Task: estimate the TM result for NiPdF10 (P-1) (remark: doubtful: it includes the strain energy of another functional's geometry).
Answer: ΔE_f -1.08 eV per atom

Task: estimate the PBEsol result for Ca4Pt3Ag (R-3m).
Answer: ΔE_f -0.70 eV per atom

Q: What does r2SCAN+SOC give for Hf2AlC MAX phase (P63/mmc) (remark: doubtful: it includes the strain energy of another functional's geometry)?
A: The ΔE_f is -0.80 eV per atom.

Task: estimate the PBEsol result for Sc2Cu4AlGa5 (Cmmm).
Answer: ΔE_f -0.32 eV per atom

Task: estimate the r2SCAN+D3(BJ) result for Y2NO (R-3m) (remark: doubtful: it includes the strain energy of another functional's geometry).
Answer: ΔE_f -2.68 eV per atom

Task: estimate the optB86b-vdW result for Mg2Cu3Ga (P63/mmc) (remark: doubtful: it includes the strain energy of another functional's geometry).
Answer: ΔE_f -0.23 eV per atom

Q: What does HSE06 give for Y2TaBiO8 (I-4m2)?
A: The ΔE_f is -2.60 eV per atom.

Task: estimate the r2SCAN+D3(BJ)-ATM result for Sr2ZrSnO6 (P21/c).
Answer: ΔE_f -3.10 eV per atom

Task: estimate the PET-OMAD-S+D3(BJ) (machine-learned potential) result for a 2D slab of Cu2SnBr6 (R-3) (layer number N = 1).
Answer: ΔE_f -0.57 eV per atom

Task: estimate the r²SCAN result for rock-salt zirconium nitride (Fm-3m).
Answer: ΔE_f -1.94 eV per atom
When it is measured, the formation enthalpy is -365.5 kJ/mol (298 K).

Q: What does PET-MAD-S 1.6 (machine-learned potential) give for CaZnGa3 (I4mm)?
A: The ΔE_f is -0.43 eV per atom.

Q: What does r2SCAN+SOC give for RhAgTe4 (P2/m) (remark: doubtful: it includes the strain energy of another functional's geometry)?
A: The ΔE_f is -0.24 eV per atom.

Q: What does MS-PBEl give for In4B4P2SbAs5 (I-42m) (remark: doubtful: it includes the strain energy of another functional's geometry)?
A: The ΔE_f is 0.14 eV per atom.

Q: What does BEEF-vdW give for Sr4Pd8Bi3Sb (Fmm2) (remark: doubtful: it includes the strain energy of another functional's geometry)?
A: The ΔE_f is -0.63 eV per atom.

Q: What does MACE-MPA-0 (machine-learned potential) give for In3Au2P5 (C2/m)?
A: The ΔE_f is 0.11 eV per atom.

Q: What does vdW-DF-C09 give for Hf6ZrNbN8 (P3m1) (remark: doubtful: it includes the strain energy of another functional's geometry)?
A: The ΔE_f is -2.13 eV per atom.

Task: estimate the OFR2 result for Ti4GaN2 (Cmcm) (remark: doubtful: it includes the strain energy of another functional's geometry).
Answer: ΔE_f -1.40 eV per atom

Task: estimate the PBEsol result for HfZrSnS2Te3Se (Cm) (remark: doubtful: it includes the strain energy of another functional's geometry).
Answer: ΔE_f -0.82 eV per atom

Q: What does optPBE-vdW give for HfSn2S3Se3 (R3) (remark: doubtful: it includes the strain energy of another functional's geometry)?
A: The ΔE_f is -0.72 eV per atom.

Task: estimate the HSE06 result for MgRu2Ge2 (I4/mmm) (remark: doubtful: it includes the strain energy of another functional's geometry).
Answer: ΔE_f -0.35 eV per atom

Q: What does PBEsol give for CdSiPAs (Cc)?
A: The ΔE_f is -0.15 eV per atom.

Q: What does BEEF-vdW give for Sc5SiS5 (C2/m) (remark: doubtful: it includes the strain energy of another functional's geometry)?
A: The ΔE_f is -1.76 eV per atom.

Q: What does SOGGA give for BaSI (C2/m) (remark: doubtful: it includes the strain energy of another functional's geometry)?
A: The ΔE_f is -1.70 eV per atom.

Q: What does r2SCAN+SOC give for NbPt2Pd6 (C2/m)?
A: The ΔE_f is -0.33 eV per atom.

Task: estimate the PBEsol result for IrZn2Ge (P63/mmc).
Answer: ΔE_f -0.24 eV per atom

Task: estimate the SCAN result for a 2D slab of AuGaTe2 (Ibam) (layer number N = 1) (remark: doubtful: it includes the strain energy of another functional's geometry).
Answer: ΔE_f -0.20 eV per atom

Task: estimate the HSE06 result for Zr2V3Ru (P63/mmc) (remark: doubtful: it includes the strain energy of another functional's geometry).
Answer: ΔE_f -0.30 eV per atom

Task: estimate the PET-MAD-S 1.6 (machine-learned potential) result for BeCd3TeSe3 (R3m).
Answer: ΔE_f -0.70 eV per atom

Task: estimate the AM05 result for Zn2Sn2GeO8 (C2/m) (remark: doubtful: it includes the strain energy of another functional's geometry).
Answer: ΔE_f -1.44 eV per atom

Task: estimate the r²SCAN result for Ca2Mg3Ga (R-3m).
Answer: ΔE_f -0.22 eV per atom

Task: estimate the PBEsol result for Ti2MoWAg6Al6 (Fmmm).
Answer: ΔE_f 0.11 eV per atom

Task: estimate the TM result for Ta3TiC4 (I4/mmm) (remark: doubtful: it includes the strain energy of another functional's geometry).
Answer: ΔE_f -0.81 eV per atom